First-principles data

Ge(111) with one H on each top Ge atom, etch step (*Ge)2GeI2 → the surface without it + GeI2(g) (GeI2 leaving; once the site has reacted with 1 HI), A = 1.25 nm² per surface cell
functional: r²SCAN+rVV10
remark: the saddle may be that of another motion
Ge-Ge distance at the transition state (a bond that the reaction breaks, shorter of two): 3.31 Å
Ge-Ge distance at the transition state (a bond that the reaction breaks, longer of two): 4.16 Å
lower bound on the transition state's imaginary frequency: 10 cm-1